Simulation summary

Crystal & Space group & Case & experiment & Theory & Remark & Formation energy [eV per atom] \\
\hline
La1 Lu2 Nb1 O7 & Cmcm & - & - & PBE & - & -3.4 \\
Co1 Ta2 & I4/mcm & - & - & PET-OMat-S (machine-learned potential) & - & -0.2 \\
LiCl & Pm-3m & - & LiCl (Fm-3m): formation enthalpy -97.7 kcal/mol, or -2.12 eV/atom (single crystal, 298 K) & rev-vdW-DF2 & - & -1.7 \\
Sc6GaTe2 & P-62m & - & - & SevenNet-l3i5 (machine-learned potential) & - & -0.7 \\
NaCl-type ZnS & - & - & ZnS (zinc blende, F-43m): formation enthalpy -49.2 kcal/mol, or -1.07 eV/atom (298 K) & LDA & doubtful: it includes the strain energy of another functional's geometry & -0.6 \\
Sc2 Se2 Te1 & R3m & - & - & rev-vdW-DF2 & - & -1.5 \\
BaSr2Pb3O9 & P4/mmm & - & - & SevenNet-l3i5 (machine-learned potential) & - & -1.6 \\
Ba1 O3 Sn1 & Imma & initial structure: Imma & - & SevenNet-l3i5 (machine-learned potential) & - & -2.2 \\
Mo1 S4 Ti1 & P$\bar{6}$m2 & - & - & rSCAN & doubtful: it includes the strain energy of another functional's geometry & -1.1 \\
HfZr2GeO8 & Amm2 & - & - & SevenNet-0 (machine-learned potential) & - & -2.9 \\
Al2 Ga1 N2 Sb1 & P2$_{1}$ & - & - & WC & doubtful: it includes the strain energy of another functional's geometry & -0.6 \\
Na2YAuF6 & Fm-3m & - & - & revPBE & - & -2.7 \\
Al4 Ni3 Pt1 & P4/mmm & - & - & optB88-vdW & - & -0.7 \\
Bi1 Sb3 Se3 Te3 & R3m & - & - & PBE+D3(BJ) & - & -0.2 \\
La1 Nb1 O4 & P$\bar{4}$m2 & - & - & MS2 & doubtful: it includes the strain energy of another functional's geometry & -2.9 \\
C3 N1 V4 & Pm$\bar{3}$m & - & - & PBEsol & - & -0.7 \\
WMoSe3Te & Imm2 & - & - & PBE & doubtful: it includes the strain energy of another functional's geometry & -0.4 \\
Nb1 O6 Sr2 Zr1 & P4/mmm & - & - & r²SCAN & - & -3.3 \\
O4 Ta1 V1 & P$\bar{4}$m2 & - & - & PBEsol & - & -2.5 \\
LaPbAlTiO6 & F-43m & - & - & SCAN & - & -3.1 \\
Cd3B2Si3C2 & P-6m2 & - & - & r²SCAN & doubtful: it includes the strain energy of another functional's geometry & 0.7 \\
As1 Ga4 Sb3 & R3m & - & - & PBEsol & - & -0.1 \\
Ba3 Mn2 O15 Ti4 & C2/m & - & - & PBE+U & - & -3.1 \\
Ag1 Ni2 Sn2 & P3m1 & - & - & PBEsol & - & -0.2 \\